DFT results

| crystal | symmetry | system | method | remark | result |
|---|---|---|---|---|---|
| D022 tantalum trialuminide | I4/mmm | antimony replacing tantalum (Sb_Ta), 1 in every 9 substituted | LDA | - | density of states within about 0.4 eV of the Fermi level 0.335 states/eV per atom |
| pseudobrookite O5Sc2Ti | - | - | r2SCAN+D3(BJ) | - | volume 12.4 Å³ per atom |
| As2In3Sb | P63mc | neutral arsenic-on-antimony antisite defect (As_Sb), 36-atom cell, μ_i = μ_i(pure element) | r2SCAN | - | defect formation energy -0.44 eV |
| Bi3Se2Te2 (110) surface | C2/m | 8.3 Å slab | HSE06 | - | ionization potential 4.47 eV |
| AgGaMg2S4 | I-42m | chlorine replacing sulfur (Cl_S), 1 in every 16 substituted | PBEsol | doubtful: two programs disagree under PBEsol | net spin moment of the cell 0.923 μB; largest spin moment on one atom 0.280 μB |
| Mn4MoV | F-43m | - | r2SCAN | - | lattice constant a 6.576 Å |
| K4O12Zr5 | P-3m1 | cesium replacing potassium (Cs_K) (site 2 of 2), 1 in every 8 substituted | HISS | - | calculated widest gap near the Fermi level 5.395 eV; calculated gap between filled and empty levels 5.395 eV |
| Nb2Se3Te3 | Pm | - | r2SCAN+D3(BJ) | - | volume 24.3 Å³ per atom |